Relaxed structures from a DFT study of a neutral Te atom on Ge's site in Cl-covered Ge(110)

They can include metastable forms and reference structures, such as a clean host or a free molecule. Learned potentials proposed many of the starting structures, and made any amorphous part.

A slab (Cl12Ge107H12Te), relaxed in r2SCAN+rVV10 with the first 24 atoms held:
132
Lattice="12.0007 0 0 0 11.3144 0 0 0 32.5" pbc="T T F"
H 0 0.889 6
H 4 0.889 6
H 8.001 0.889 6
H 2 3.354 6
H 6 3.354 6
H 10.001 3.354 6
H 0 6.546 6
H 4 6.546 6
H 8.001 6.546 6
H 2 9.011 6
H 6 9.011 6
H 10.001 9.011 6
Ge 0 0 7.257
Ge 4 0 7.257
Ge 8.001 0 7.257
Ge 2 4.243 7.257
Ge 6 4.243 7.257
Ge 10.001 4.243 7.257
Ge 0 5.657 7.257
Ge 4 5.657 7.257
Ge 8.001 5.657 7.257
Ge 2 9.9 7.257
Ge 6 9.9 7.257
Ge 10.001 9.9 7.257
Ge -0.001 1.415 9.24
Ge 4 1.414 9.24
Ge 8.001 1.415 9.24
Ge 2 2.826 9.234
Ge 6.001 2.826 9.234
Ge 10.001 2.827 9.236
Ge 0 7.072 9.24
Ge 4 7.074 9.234
Ge 8 7.072 9.24
Ge 2 8.485 9.236
Ge 6.001 8.485 9.236
Ge 10.001 8.484 9.235
Ge -0.001 0.001 11.238
Ge 4 0.001 11.238
Ge 8.001 0.001 11.238
Ge 2 4.242 11.223
Ge 6 4.242 11.223
Ge 10.001 4.243 11.228
Ge 0 5.656 11.237
Ge 4 5.657 11.225
Ge 8 5.656 11.237
Ge 1.999 9.901 11.227
Ge 6.002 9.901 11.227
Ge 10.001 9.9 11.226
Ge 4 1.415 13.24
Ge 8.002 1.415 13.241
Ge 11.999 1.416 13.241
Ge 1.999 2.83 13.219
Ge 6.002 2.83 13.219
Ge 10.001 2.831 13.225
Ge 0 7.069 13.24
Ge 4 7.072 13.219
Ge 8.001 7.069 13.24
Ge 1.999 8.485 13.221
Ge 6.001 8.485 13.221
Ge 10.001 8.483 13.218
Ge 1.999 4.247 15.21
Ge 6.001 4.247 15.21
Ge 10.001 4.24 15.224
Ge 4 5.662 15.219
Ge 1.996 9.9 15.216
Ge 6.005 9.9 15.216
Ge 10.001 9.898 15.209
Ge 4 11.309 15.243
Ge 8.003 11.313 15.245
Ge 11.998 11.313 15.245
Ge 8.004 5.661 15.251
Ge 11.997 5.661 15.251
Ge 4 1.41 17.248
Ge 1.996 2.818 17.19
Ge 6.004 2.818 17.19
Ge 10 2.819 17.214
Ge 4 7.081 17.21
Ge 1.997 8.489 17.209
Ge 6.004 8.489 17.209
Ge 10.001 8.504 17.213
Ge 0.002 1.406 17.26
Ge 7.998 1.406 17.26
Ge 8.006 7.075 17.265
Ge 11.996 7.075 17.265
Ge 10.001 4.234 19.202
Ge 2.012 4.254 19.152
Ge 5.989 4.254 19.152
Ge 4 5.669 19.193
Ge 2.004 9.889 19.211
Ge 5.997 9.888 19.211
Ge 10.001 9.948 19.188
Ge 0.024 0.018 19.3
Ge 7.977 0.018 19.3
Ge 0 5.645 19.274
Ge 8.001 5.645 19.275
Ge 4 11.302 19.258
Ge 2.056 2.851 21.136
Ge 5.945 2.851 21.136
Ge 2.075 8.4 21.14
Ge 5.925 8.4 21.139
Ge 10.001 8.471 21.105
Ge 10.001 2.797 21.171
Ge 4.001 1.405 21.275
Ge 0.039 1.455 21.333
Ge 7.962 1.454 21.333
Ge 4 6.887 21.302
Ge 0.01 7.108 21.263
Ge 7.991 7.109 21.263
Ge 10.001 9.9 23.033
Ge 10.001 4.249 23.096
Ge 1.997 4.27 23.108
Ge 6.004 4.271 23.109
Ge 2.03 9.851 23.079
Ge 5.971 9.851 23.078
Ge 8.008 5.626 23.238
Ge 11.993 5.626 23.237
Ge 4.001 11.233 23.241
Ge 0.022 11.198 23.259
Ge 7.979 11.198 23.259
Te 4.001 5.824 23.948
Cl 1.75 2.86 24.696
Cl 6.251 2.86 24.696
Cl 10.002 8.588 24.737
Cl 10 2.988 24.831
Cl 2.109 8.636 24.867
Cl 5.893 8.635 24.867
Cl 4.001 0.539 25.298
Cl 0.056 6.114 25.336
Cl 7.945 6.115 25.337
Cl 8.044 0.327 25.369
Cl 11.956 0.328 25.368
Cl 4.001 4.929 26.251

A slab (Cl12Ge107H12Te), relaxed in r2SCAN+rVV10 with the first 24 atoms held:
132
Lattice="12.0007 0 0 0 11.3144 0 0 0 32.5" pbc="T T F"
H 0 0.889 6
H 4 0.889 6
H 8.001 0.889 6
H 2 3.354 6
H 6 3.354 6
H 10.001 3.354 6
H 0 6.546 6
H 4 6.546 6
H 8.001 6.546 6
H 2 9.011 6
H 6 9.011 6
H 10.001 9.011 6
Ge 0 0 7.257
Ge 4 0 7.257
Ge 8.001 0 7.257
Ge 2 4.243 7.257
Ge 6 4.243 7.257
Ge 10.001 4.243 7.257
Ge 0 5.657 7.257
Ge 4 5.657 7.257
Ge 8.001 5.657 7.257
Ge 2 9.9 7.257
Ge 6 9.9 7.257
Ge 10.001 9.9 7.257
Ge -0.001 1.414 9.241
Ge 4 1.414 9.24
Ge 8.001 1.414 9.241
Ge 1.999 2.826 9.235
Ge 6.001 2.826 9.235
Ge 10.001 2.827 9.236
Ge 0 7.072 9.24
Ge 4 7.074 9.234
Ge 8.001 7.072 9.24
Ge 1.999 8.485 9.235
Ge 6.001 8.485 9.235
Ge 10.001 8.484 9.235
Ge -0.001 0.001 11.24
Ge 4 0.001 11.238
Ge 8.001 0.001 11.24
Ge 2 4.242 11.225
Ge 6.001 4.242 11.225
Ge 10.001 4.243 11.227
Ge 0 5.656 11.236
Ge 4 5.655 11.223
Ge 8 5.656 11.236
Ge 1.999 9.901 11.226
Ge 6.002 9.901 11.226
Ge 10.001 9.9 11.226
Ge 4 1.415 13.242
Ge 8.002 1.416 13.244
Ge 11.999 1.416 13.244
Ge 1.998 2.83 13.223
Ge 6.002 2.83 13.223
Ge 10.001 2.831 13.223
Ge 4 7.073 13.216
Ge 8.002 7.067 13.24
Ge 11.999 7.067 13.24
Ge 1.997 8.484 13.218
Ge 6.003 8.484 13.218
Ge 10.001 8.484 13.218
Ge 1.995 4.242 15.22
Ge 6.006 4.242 15.219
Ge 10.001 4.235 15.225
Ge 4 5.651 15.208
Ge 1.994 9.906 15.206
Ge 6.006 9.906 15.206
Ge 10.001 9.899 15.209
Ge 4 11.312 15.246
Ge 8.005 0.003 15.251
Ge 11.996 0.003 15.251
Ge 8.006 5.659 15.25
Ge 11.995 5.659 15.25
Ge 1.997 2.816 17.206
Ge 6.003 2.816 17.206
Ge 10.001 2.821 17.221
Ge 4 7.115 17.171
Ge 1.978 8.49 17.193
Ge 6.022 8.49 17.193
Ge 10.001 8.507 17.212
Ge -0.001 1.404 17.274
Ge 4 1.406 17.256
Ge 8.001 1.404 17.274
Ge 8.015 7.068 17.264
Ge 11.986 7.068 17.264
Ge 4 5.581 19.058
Ge 1.976 4.212 19.204
Ge 6.025 4.212 19.204
Ge 10.001 4.223 19.213
Ge 2.002 9.923 19.168
Ge 5.998 9.923 19.168
Ge 10.001 9.932 19.197
Ge 0.007 0.032 19.33
Ge 4 0.014 19.29
Ge 7.993 0.032 19.33
Ge 8.005 5.647 19.273
Ge 11.996 5.647 19.273
Ge 10.001 8.437 21.105
Ge 1.885 8.507 21.142
Ge 6.115 8.507 21.142
Ge 10.001 2.802 21.192
Ge 4 1.467 21.278
Ge 2.042 2.919 21.265
Ge 5.958 2.919 21.265
Ge 8.033 7.004 21.333
Ge 11.968 7.004 21.333
Ge 0.047 1.478 21.358
Ge 7.953 1.478 21.358
Te 4 6.887 21.372
Ge 10.001 9.862 23.033
Ge 10.001 4.248 23.124
Ge 2.022 9.896 23.128
Ge 5.978 9.896 23.128
Ge 4 11.272 23.234
Ge 2.25 4.308 23.289
Ge 5.751 4.308 23.288
Ge 0.094 5.465 23.285
Ge 7.907 5.465 23.285
Ge 8.015 11.209 23.281
Ge 11.986 11.209 23.281
Ge 4 5.774 24.525
Cl 1.624 2.702 24.626
Cl 6.376 2.702 24.626
Cl 10.001 8.515 24.702
Cl 10.001 2.895 24.797
Cl 2.084 8.611 24.85
Cl 5.916 8.611 24.85
Cl 4 0.522 25.306
Cl 8.103 0.233 25.41
Cl 11.898 0.233 25.41
Cl 0.04 6.078 25.361
Cl 7.961 6.078 25.361
Cl 4 4.634 26.396

A slab (Cl12Ge107H12Te), relaxed in r2SCAN+rVV10 with the first 24 atoms held:
132
Lattice="12.0007 0 0 0 11.3144 0 0 0 32.5" pbc="T T F"
H 0 0.889 6
H 4 0.889 6
H 8.001 0.889 6
H 2 3.354 6
H 6 3.354 6
H 10.001 3.354 6
H 0 6.546 6
H 4 6.546 6
H 8.001 6.546 6
H 2 9.011 6
H 6 9.011 6
H 10.001 9.011 6
Ge 0 0 7.257
Ge 4 0 7.257
Ge 8.001 0 7.257
Ge 2 4.243 7.257
Ge 6 4.243 7.257
Ge 10.001 4.243 7.257
Ge 0 5.657 7.257
Ge 4 5.657 7.257
Ge 8.001 5.657 7.257
Ge 2 9.9 7.257
Ge 6 9.9 7.257
Ge 10.001 9.9 7.257
Ge 4 1.413 9.243
Ge 8.003 1.413 9.241
Ge 11.998 1.413 9.241
Ge 1.998 2.823 9.235
Ge 6.003 2.823 9.235
Ge 10.001 2.829 9.238
Ge 0 7.072 9.241
Ge 4 7.08 9.218
Ge 8 7.072 9.241
Ge 1.998 8.488 9.238
Ge 6.002 8.488 9.238
Ge 10.001 8.484 9.237
Ge 4 0.001 11.245
Ge 8.005 0.001 11.241
Ge 11.996 0.001 11.241
Ge 1.998 4.24 11.225
Ge 6.002 4.24 11.225
Ge 10.001 4.246 11.23
Ge 0.001 5.659 11.24
Ge 4 5.652 11.187
Ge 7.999 5.659 11.24
Ge 1.997 9.903 11.234
Ge 6.004 9.903 11.234
Ge 10.001 9.896 11.232
Ge 8.01 1.414 13.244
Ge 11.992 1.414 13.244
Ge 1.993 2.824 13.224
Ge 6.007 2.824 13.225
Ge 10.001 2.839 13.23
Ge 4 7.077 13.16
Ge 8.002 7.067 13.248
Ge 11.999 7.067 13.248
Ge 1.996 8.487 13.23
Ge 6.005 8.487 13.23
Ge 10.001 8.483 13.231
Ge 4 1.415 13.252
Ge 4 5.618 15.106
Ge 1.98 4.24 15.22
Ge 6.021 4.24 15.22
Ge 10.001 4.228 15.244
Ge 1.989 9.915 15.224
Ge 6.012 9.915 15.224
Ge 10.001 9.891 15.23
Ge 4 0.003 15.262
Ge 8.014 0.006 15.254
Ge 11.987 0.006 15.254
Ge 8.013 5.666 15.266
Ge 11.988 5.666 15.266
Ge 4 7.182 16.947
Ge 1.993 2.794 17.197
Ge 6.008 2.794 17.197
Ge 10.001 2.815 17.245
Ge 1.969 8.524 17.233
Ge 6.031 8.524 17.233
Ge 4 1.391 17.293
Ge 8.005 1.38 17.295
Ge 11.996 1.38 17.295
Ge 8.011 7.076 17.282
Ge 11.99 7.076 17.282
Ge 10.001 8.52 17.255
Ge 1.864 4.139 19.225
Ge 6.136 4.14 19.225
Ge 10.001 4.229 19.236
Te 4 5.75 19.16
Ge 4 0.002 19.329
Ge 8.029 5.697 19.325
Ge 11.972 5.697 19.325
Ge 2.03 9.864 19.292
Ge 5.97 9.864 19.293
Ge 10.001 9.946 19.251
Ge 0.041 0.003 19.354
Ge 7.959 0.003 19.354
Ge 10.001 2.79 21.203
Ge 2.098 8.373 21.237
Ge 5.902 8.373 21.237
Ge 10.001 8.468 21.172
Ge 4 1.443 21.34
Ge 2.062 2.919 21.337
Ge 5.939 2.919 21.338
Ge 0.057 1.474 21.369
Ge 7.944 1.474 21.369
Ge 0.012 7.103 21.359
Ge 7.989 7.103 21.359
Ge 4 6.841 21.769
Ge 10.001 4.252 23.118
Ge 2.016 9.866 23.143
Ge 5.985 9.866 23.142
Ge 10.001 9.927 23.092
Ge 2.199 4.425 23.283
Ge 5.802 4.425 23.283
Ge 0.04 5.541 23.279
Ge 7.96 5.541 23.279
Ge 0.021 11.227 23.305
Ge 4 11.232 23.292
Ge 7.979 11.227 23.305
Ge 4 5.97 24.138
Cl 1.851 2.919 24.802
Cl 6.15 2.919 24.803
Cl 10.001 2.952 24.825
Cl 10.001 8.665 24.823
Cl 2.071 8.658 24.932
Cl 5.93 8.657 24.931
Cl 8.022 0.386 25.403
Cl 11.979 0.387 25.403
Cl 4 0.502 25.357
Cl 8.033 6.139 25.353
Cl 11.968 6.139 25.353
Cl 4.001 5.683 26.302

A slab (Cl12Ge107H12Te), relaxed in r2SCAN+rVV10 with the first 24 atoms held:
132
Lattice="12.0007 0 0 0 11.3144 0 0 0 32.5" pbc="T T F"
H 0 0.889 6
H 4 0.889 6
H 8.001 0.889 6
H 2 3.354 6
H 6 3.354 6
H 10.001 3.354 6
H 0 6.546 6
H 4 6.546 6
H 8.001 6.546 6
H 2 9.011 6
H 6 9.011 6
H 10.001 9.011 6
Ge 0 0 7.257
Ge 4 0 7.257
Ge 8.001 0 7.257
Ge 2 4.243 7.257
Ge 6 4.243 7.257
Ge 10.001 4.243 7.257
Ge 0 5.657 7.257
Ge 4 5.657 7.257
Ge 8.001 5.657 7.257
Ge 2 9.9 7.257
Ge 6 9.9 7.257
Ge 10.001 9.9 7.257
Ge 4 1.414 9.247
Ge 8.004 1.412 9.244
Ge 11.998 1.412 9.244
Ge 1.996 2.826 9.242
Ge 6.004 2.826 9.242
Ge 10.001 2.829 9.24
Ge 0.002 7.071 9.243
Ge 4 7.083 9.208
Ge 7.999 7.071 9.243
Ge 1.998 8.488 9.236
Ge 6.003 8.488 9.236
Ge 10.001 8.478 9.234
Ge 1.999 4.242 11.238
Ge 6.001 4.242 11.238
Ge 10.001 4.249 11.234
Ge 0.001 5.662 11.246
Ge 4 5.656 11.176
Ge 8 5.662 11.246
Ge 1.994 9.904 11.232
Ge 6.007 9.904 11.232
Ge 10.001 9.882 11.231
Ge 8.014 11.31 11.243
Ge 11.988 11.31 11.243
Ge 4 0 11.251
Ge 4 7.086 13.14
Ge 8.018 1.41 13.246
Ge 11.983 1.41 13.246
Ge 1.987 2.815 13.231
Ge 6.013 2.815 13.231
Ge 10.001 2.845 13.235
Ge 1.988 8.482 13.226
Ge 6.012 8.482 13.226
Ge 4 1.417 13.258
Ge 8.009 7.064 13.264
Ge 11.992 7.064 13.264
Ge 10.001 8.495 13.252
Ge 4 5.553 14.998
Ge 1.982 4.21 15.235
Ge 6.019 4.21 15.235
Ge 1.99 9.935 15.202
Ge 6.01 9.934 15.203
Ge 4 0.02 15.282
Ge 8.013 0.029 15.282
Ge 11.988 0.029 15.282
Ge 10.001 4.228 15.258
Ge 0.001 5.653 15.279
Ge 8 5.653 15.279
Ge 10.001 9.901 15.263
Ge 1.832 8.63 17.243
Ge 6.168 8.63 17.243
Ge 0.014 1.416 17.329
Ge 4 1.406 17.317
Ge 7.987 1.416 17.329
Ge 2.02 2.845 17.281
Ge 5.981 2.845 17.281
Ge 10.001 2.82 17.265
Te 4 7.017 17.314
Ge 8.023 7.033 17.321
Ge 11.978 7.033 17.321
Ge 10.001 8.487 17.264
Ge 1.998 4.209 19.321
Ge 6.002 4.209 19.321
Ge 10.001 4.222 19.262
Ge 2.002 9.913 19.302
Ge 5.998 9.912 19.302
Ge 10.001 9.904 19.256
Ge 4 0.012 19.354
Ge 8.004 0.011 19.374
Ge 11.997 0.011 19.374
Ge 0.006 5.635 19.365
Ge 7.994 5.635 19.365
Ge 4 5.528 19.729
Ge 10.001 2.793 21.236
Ge 2.001 8.43 21.237
Ge 5.999 8.43 21.237
Ge 10.001 8.459 21.212
Ge 1.986 2.795 21.282
Ge 6.015 2.795 21.282
Ge 4 1.429 21.383
Ge 8.009 1.4 21.43
Ge 11.993 1.401 21.43
Ge 8.01 7.063 21.382
Ge 11.991 7.063 21.382
Ge 4 7.066 21.593
Ge 10.001 4.235 23.166
Ge 2.039 4.257 23.209
Ge 5.962 4.256 23.209
Ge 10.001 9.849 23.182
Ge 1.997 9.882 23.166
Ge 6.004 9.882 23.166
Ge 4 11.214 23.325
Ge 0.01 5.554 23.351
Ge 7.991 5.554 23.351
Ge 8.018 11.192 23.387
Ge 11.984 11.192 23.387
Ge 4 5.631 23.616
Cl 2.081 8.543 24.848
Cl 5.92 8.543 24.848
Cl 1.914 2.912 24.882
Cl 6.086 2.912 24.882
Cl 10 2.912 24.858
Cl 10.001 8.538 24.878
Cl 4 0.427 25.412
Cl 0.01 6.06 25.447
Cl 7.991 6.06 25.446
Cl 8.021 0.352 25.487
Cl 11.98 0.353 25.487
Cl 4 5.935 25.761

A slab (Cl12Ge107H12Te), relaxed in r2SCAN+rVV10 with the first 24 atoms held:
132
Lattice="12.0007 0 0 0 11.3144 0 0 0 32.5" pbc="T T F"
H 0 0.889 6
H 4 0.889 6
H 8.001 0.889 6
H 2 3.354 6
H 6 3.354 6
H 10.001 3.354 6
H 0 6.546 6
H 4 6.546 6
H 8.001 6.546 6
H 2 9.011 6
H 6 9.011 6
H 10.001 9.011 6
Ge 0 0 7.257
Ge 4 0 7.257
Ge 8.001 0 7.257
Ge 2 4.243 7.257
Ge 6 4.243 7.257
Ge 10.001 4.243 7.257
Ge 0 5.657 7.257
Ge 4 5.657 7.257
Ge 8.001 5.657 7.257
Ge 2 9.9 7.257
Ge 6 9.9 7.257
Ge 10.001 9.9 7.257
Ge 4 1.411 9.247
Ge 8.003 1.411 9.242
Ge 11.998 1.411 9.242
Ge 1.996 2.821 9.236
Ge 6.004 2.821 9.236
Ge 10.001 2.829 9.24
Ge 0.004 7.076 9.239
Ge 4 7.085 9.208
Ge 7.996 7.076 9.239
Ge 1.999 8.492 9.239
Ge 6.002 8.492 9.239
Ge 10.001 8.482 9.236
Ge 2 4.241 11.224
Ge 6.001 4.241 11.224
Ge 10.001 4.272 11.215
Ge 0.007 5.668 11.239
Ge 4 5.652 11.167
Ge 7.994 5.668 11.239
Ge 1.998 9.896 11.244
Ge 6.003 9.896 11.244
Ge 10.001 9.891 11.231
Ge 8.007 11.311 11.241
Ge 11.994 11.311 11.241
Ge 4 11.312 11.251
Ge 8.035 1.44 13.222
Ge 11.966 1.44 13.222
Ge 1.99 2.813 13.218
Ge 6.011 2.813 13.218
Ge 10.001 2.884 13.214
Ge 4 7.053 13.157
Ge 10.001 8.495 13.242
Ge 4 1.405 13.263
Ge 8.004 7.073 13.252
Ge 11.997 7.073 13.252
Ge 1.997 8.483 13.251
Ge 6.003 8.483 13.251
Ge 4 5.439 15.008
Ge 8.044 0.073 15.247
Ge 11.957 0.073 15.247
Ge 10.001 9.914 15.237
Ge 1.938 9.978 15.202
Ge 6.062 9.978 15.202
Ge 4 0.003 15.285
Ge 1.937 4.167 15.257
Ge 6.063 4.167 15.257
Ge 10.001 4.237 15.258
Ge 8.005 5.665 15.266
Ge 11.996 5.665 15.266
Te 4 7.593 16.506
Ge 10.001 8.494 17.24
Ge 4 1.419 17.292
Ge 8.005 1.414 17.313
Ge 11.996 1.414 17.313
Ge 1.995 2.828 17.301
Ge 6.006 2.828 17.3
Ge 10.001 2.833 17.27
Ge 8.047 7.013 17.328
Ge 11.954 7.013 17.328
Ge 1.735 8.668 17.264
Ge 6.265 8.668 17.264
Ge 4 5.835 19.186
Ge 10.001 9.894 19.243
Ge 4 0.017 19.321
Ge 8.012 0.005 19.349
Ge 11.989 0.005 19.349
Ge 10.001 4.234 19.262
Ge 2.087 4.282 19.263
Ge 5.913 4.282 19.263
Ge 2.001 9.917 19.329
Ge 5.999 9.917 19.329
Ge 0.025 5.607 19.353
Ge 7.976 5.607 19.353
Ge 1.998 2.819 21.198
Ge 6.003 2.819 21.198
Ge 10.001 2.785 21.217
Ge 2.034 8.415 21.241
Ge 5.966 8.415 21.241
Ge 10.001 8.444 21.188
Ge 4 1.439 21.344
Ge 0.004 7.073 21.34
Ge 7.997 7.073 21.34
Ge 0.008 1.418 21.378
Ge 7.993 1.418 21.378
Ge 4 6.973 21.377
Ge 2.027 4.246 23.148
Ge 5.974 4.246 23.148
Ge 10.001 4.242 23.138
Ge 10.001 9.872 23.128
Ge 2.011 9.882 23.152
Ge 5.99 9.882 23.152
Ge 0.011 5.56 23.296
Ge 7.989 5.56 23.296
Ge 4 11.235 23.294
Ge 8.003 11.198 23.323
Ge 11.998 11.198 23.323
Ge 4 5.609 23.443
Cl 1.914 2.929 24.84
Cl 6.087 2.929 24.84
Cl 10.001 8.582 24.839
Cl 10.001 2.969 24.863
Cl 2.068 8.614 24.882
Cl 5.932 8.614 24.882
Cl 8.034 0.388 25.415
Cl 11.967 0.388 25.415
Cl 4 0.464 25.376
Cl 0.018 6.092 25.383
Cl 7.983 6.092 25.383
Cl 4 5.99 25.571

A slab (Cl12Ge107H12Te), relaxed in r2SCAN+rVV10 with the first 24 atoms held:
132
Lattice="12.0007 0 0 0 11.3144 0 0 0 32.5" pbc="T T F"
H 0 0.889 6
H 4 0.889 6
H 8.001 0.889 6
H 2 3.354 6
H 6 3.354 6
H 10.001 3.354 6
H 0 6.546 6
H 4 6.546 6
H 8.001 6.546 6
H 2 9.011 6
H 6 9.011 6
H 10.001 9.011 6
Ge 0 0 7.257
Ge 4 0 7.257
Ge 8.001 0 7.257
Ge 2 4.243 7.257
Ge 6 4.243 7.257
Ge 10.001 4.243 7.257
Ge 0 5.657 7.257
Ge 4 5.657 7.257
Ge 8.001 5.657 7.257
Ge 2 9.9 7.257
Ge 6 9.9 7.257
Ge 10.001 9.9 7.257
Ge 4 1.421 9.244
Ge 8.021 1.416 9.235
Ge 11.981 1.415 9.236
Ge 1.986 2.812 9.229
Ge 6.015 2.813 9.229
Ge 10.001 2.845 9.238
Ge 4 7.087 9.206
Ge 1.987 8.482 9.243
Ge 6.013 8.482 9.243
Ge 10 8.492 9.249
Ge 8.009 7.064 9.251
Ge 11.992 7.064 9.251
Ge 3.999 5.508 11.039
Ge 1.967 4.195 11.234
Ge 6.032 4.196 11.234
Ge 1.983 9.943 11.209
Ge 6.017 9.944 11.208
Ge 4 0.02 11.256
Ge 8.021 0.026 11.25
Ge 11.98 0.025 11.25
Ge 10 4.231 11.255
Ge -0.001 5.654 11.257
Ge 8 5.655 11.258
Ge 10 9.892 11.258
Ge 4 1.403 13.284
Ge 8.002 1.401 13.289
Ge 11.998 1.401 13.288
Ge 2.002 2.82 13.269
Ge 5.997 2.82 13.269
Ge 10 2.825 13.267
Ge 8.025 7.042 13.285
Ge 11.976 7.042 13.285
Te 4.002 7.064 13.297
Ge 10.001 8.483 13.267
Ge 1.785 8.669 13.256
Ge 6.219 8.673 13.256
Ge 4 0.012 15.312
Ge 8.018 0.014 15.326
Ge 11.983 0.013 15.326
Ge 1.967 4.183 15.311
Ge 6.031 4.184 15.31
Ge 10 4.227 15.277
Ge 0.002 5.647 15.315
Ge 7.997 5.647 15.314
Ge 1.988 9.928 15.316
Ge 6.012 9.929 15.317
Ge 10 9.887 15.274
Ge 3.999 5.471 15.595
Ge 4 1.408 17.339
Ge 1.979 2.793 17.307
Ge 6.02 2.794 17.305
Ge 10 2.835 17.29
Ge 8.007 7.052 17.334
Ge 11.993 7.052 17.335
Ge 1.993 8.464 17.282
Ge 6.006 8.463 17.282
Ge 10 8.478 17.275
Ge 8.025 1.392 17.365
Ge 11.975 1.391 17.365
Ge 3.999 7.059 17.421
Ge 2.001 4.237 19.272
Ge 5.998 4.238 19.271
Ge 10 4.245 19.271
Ge 1.997 9.885 19.269
Ge 6.002 9.885 19.269
Ge 10 9.863 19.287
Ge 4 11.293 19.35
Ge 0.003 5.647 19.363
Ge 4 5.645 19.427
Ge 7.997 5.647 19.362
Ge 8.011 11.283 19.374
Ge 11.988 11.282 19.375
Ge 2 2.797 21.229
Ge 5.999 2.797 21.229
Ge 10 2.788 21.218
Ge 10 8.435 21.244
Ge 2.002 8.453 21.234
Ge 5.997 8.453 21.234
Ge 0.001 1.408 21.384
Ge 3.999 1.411 21.366
Ge 7.998 1.408 21.385
Ge 0.006 7.066 21.383
Ge 4 7.072 21.445
Ge 7.994 7.066 21.383
Ge 2.011 4.229 23.173
Ge 5.989 4.229 23.173
Ge 10 4.226 23.151
Ge 1.998 9.895 23.162
Ge 6.001 9.895 23.162
Ge 10 9.886 23.17
Ge 0.004 5.551 23.336
Ge 7.995 5.551 23.336
Ge 4 11.225 23.336
Ge 4 5.577 23.41
Ge 8.003 11.223 23.356
Ge 11.997 11.223 23.356
Cl 1.982 2.937 24.886
Cl 6.018 2.938 24.886
Cl 10 2.94 24.869
Cl 2.025 8.594 24.87
Cl 5.974 8.594 24.869
Cl 10 8.62 24.901
Cl 4 0.416 25.429
Cl 8.004 6.073 25.424
Cl 11.996 6.072 25.424
Cl 8.006 0.401 25.453
Cl 11.994 0.401 25.453
Cl 3.999 6.033 25.515

A slab (Cl12Ge107H12Te), relaxed in r2SCAN+rVV10 with the first 24 atoms held:
132
Lattice="12.0007 0 0 0 11.3144 0 0 0 32.5" pbc="T T F"
H 0 0.889 6
H 4 0.889 6
H 8.001 0.889 6
H 2 3.354 6
H 6 3.354 6
H 10.001 3.354 6
H 0 6.546 6
H 4 6.546 6
H 8.001 6.546 6
H 2 9.011 6
H 6 9.011 6
H 10.001 9.011 6
Ge 0 0 7.257
Ge 4 0 7.257
Ge 8.001 0 7.257
Ge 2 4.243 7.257
Ge 6 4.243 7.257
Ge 10.001 4.243 7.257
Ge 0 5.657 7.257
Ge 4 5.657 7.257
Ge 8.001 5.657 7.257
Ge 2 9.9 7.257
Ge 6 9.9 7.257
Ge 10.001 9.9 7.257
Ge 8.029 1.433 9.227
Ge 11.972 1.433 9.227
Ge 1.99 2.81 9.233
Ge 6.011 2.81 9.233
Ge 10.001 2.862 9.24
Ge 4 7.074 9.2
Ge 8.004 7.073 9.246
Ge 11.998 7.073 9.246
Ge 10.001 8.492 9.249
Ge 4 1.404 9.257
Ge 1.991 8.491 9.255
Ge 6.009 8.491 9.255
Ge 4 5.451 11.038
Ge 8.045 0.063 11.239
Ge 11.956 0.063 11.239
Ge 10.001 9.904 11.248
Ge 1.938 9.972 11.217
Ge 6.062 9.972 11.217
Ge 4 0.001 11.271
Ge 1.942 4.167 11.271
Ge 6.058 4.166 11.271
Ge 10.001 4.239 11.267
Ge 8.002 5.663 11.254
Ge 11.999 5.663 11.254
Te 4 7.618 12.508
Ge 4 1.415 13.273
Ge 8.009 1.413 13.291
Ge 11.993 1.413 13.291
Ge 1.993 2.823 13.317
Ge 6.007 2.822 13.317
Ge 10.001 2.837 13.284
Ge 8.046 7.009 13.31
Ge 11.955 7.009 13.31
Ge 10.001 8.488 13.26
Ge 1.734 8.665 13.288
Ge 6.266 8.665 13.288
Ge 4 5.812 15.106
Ge 4 0.009 15.292
Ge 8.02 0.008 15.315
Ge 11.981 0.008 15.315
Ge 10.001 4.232 15.288
Ge 2.083 4.267 15.295
Ge 5.917 4.267 15.295
Ge 0.025 5.607 15.328
Ge 7.976 5.607 15.328
Ge 10.001 9.88 15.276
Ge 1.991 9.918 15.356
Ge 6.01 9.918 15.356
Ge 4 1.404 17.32
Ge 8.003 1.404 17.338
Ge 11.998 1.404 17.338
Ge 1.996 2.814 17.254
Ge 6.004 2.813 17.254
Ge 10.001 2.812 17.279
Ge 4 6.971 17.287
Ge 0.004 7.055 17.315
Ge 7.997 7.054 17.315
Ge 2.029 8.433 17.297
Ge 5.972 8.433 17.298
Ge 10.001 8.46 17.265
Ge 2.008 4.226 19.244
Ge 5.992 4.226 19.244
Ge 10.001 4.235 19.255
Ge 0.006 5.633 19.331
Ge 7.994 5.633 19.331
Ge 2.003 9.879 19.257
Ge 5.997 9.879 19.257
Ge 10.001 9.875 19.251
Ge 4 11.289 19.329
Ge 8.003 11.282 19.338
Ge 11.999 11.282 19.338
Ge 4 5.644 19.352
Ge 2 2.792 21.202
Ge 6 2.792 21.202
Ge 10.001 2.785 21.205
Ge 2.005 8.44 21.214
Ge 5.996 8.44 21.215
Ge 10.001 8.433 21.202
Ge 0.002 1.405 21.348
Ge 4 1.41 21.338
Ge 7.999 1.405 21.348
Ge 0.004 7.059 21.345
Ge 7.997 7.059 21.345
Ge 4.001 7.052 21.375
Ge 2.006 4.227 23.143
Ge 5.994 4.227 23.142
Ge 10.001 4.226 23.137
Ge 2.001 9.885 23.141
Ge 5.999 9.885 23.141
Ge 10 9.88 23.129
Ge 0.003 5.554 23.303
Ge 4.001 5.568 23.349
Ge 7.998 5.554 23.302
Ge 4 11.22 23.298
Ge 8.002 11.213 23.308
Ge 11.999 11.213 23.308
Cl 1.98 2.96 24.872
Cl 6.02 2.96 24.871
Cl 10.001 2.974 24.878
Cl 2.022 8.628 24.878
Cl 5.981 8.629 24.879
Cl 10.001 8.623 24.865
Cl 4 0.434 25.384
Cl 8.014 0.418 25.396
Cl 11.987 0.418 25.396
Cl 0.004 6.087 25.388
Cl 4.002 6.059 25.446
Cl 7.997 6.087 25.387
